First-principles data

A sheet of InBCO was studied in HSE06 hybrid DFT (remark: doubtful), where its CBM depth below vacuum equals 6.2 eV.